DFT results

OH-terminated amorphous HfO$_{2}$ (6.7 OH nm⁻²), tetrakis(ethylmethylamido)hafnium adsorbed on a full inhibitor layer of butanethiol (bound by BuSH + OH* → C4H9S* + H2O; 3.3 per nm²), less one molecule per cell,, 1.19 nm² cell / optB88-vdW//r2SCAN+rVV10 (remark: not checked against measurements; one patch of a glass that a learned potential made) / molecular adsorption energy (negative if bound) -1.50 eV
gas-phase ion-pair formation e⁻ + RhCp(CO)(OH2) → RhCp(CO)⁻ + H2O⁺ + e⁻ / PBE0-D3(BJ)//ωB97X-D3(BJ) (remark: not checked against measurements) / thermochemical threshold energy at 0 K 11.63 eV
gas-phase dissociative ionization e⁻ + SeCl(OMe) → Se(OMe)⁺ + Cl + 2 e⁻ / PBE0-D3(BJ)//ωB97X-D3(BJ) (remark: not checked against measurements) / thermochemical threshold energy at 0 K 11.38 eV
reaction Co(cyclo[CCHCHCHCH])(Cp)* → Co(Cp)* + cyclo[CCHCHCHCH]* on Co(0001) / optB88-vdW//rev-vdW-DF2 (remark: this method puts whole depositions too far uphill) / reaction energy (each species adsorbed separately) 0.64 eV
cubic RhAl (Pm-3m), V_Rh-V_Al divacancy / RPBE (remark: the same calculation in r2SCAN missed its lab check on diffusion in compounds) / effective formation energy (stoichiometric crystal at 300 °C) 1.72 eV
gas-phase dissociative electron attachment e⁻ + AlMe2(NMe2) → AlMe(NMe2)⁻ + CH3 / CCSD(T)//ωB97X-D3(BJ) (remark: not checked against measurements) / thermochemical threshold energy at 0 K 2.50 eV
low-density non-crystalline InGaZnO$_{4}$ (mass density 4.75 g/cm³), O atom (bonded to 2 In and 1 Ga; 3.08 Å from the defect) at an O vacancy holding one H (charge -1; as H on metal; the missing O was bonded to 2 In and 1 Ga; nearest metals Ga at 1.8 Å, In at 2.2 Å, Zn at 2.7 Å, Ga at 3.0 Å and In at 3.2 Å) / LAK on r2SCAN geometries (remark: such values missed their lab check; a learned potential made the glass; it may ionize in a larger cell; metals trap two of the electrons, and in HSE06 such forms are almost never as stable as charge +1) / quadrupole coupling C_Q of ¹⁷O 4.82 MHz
SiH$_{2}$I$_{2}$* → SiHI$_{2}$* + H* on Si-terminated tetragonal MoSi$_{2}$(112) with 16.9 preadsorbed Si atoms/nm², 1.24 nm² cell / r2SCAN+rVV10//rev-vdW-DF2 (remark: the same calculation in rev-vdW-DF2 missed its lab check on clean surfaces' barriers; the surface itself rearranges; the layer rearranges into a lower form than its reference; the layer has a lower arrangement that the search missed; counts from the reactant's rearranged layer; a lower path, on which other bonds change too, may exist) / activation barrier from the adsorbed reactant 0.35 eV / reverse activation barrier from the separately adsorbed products 1.96 eV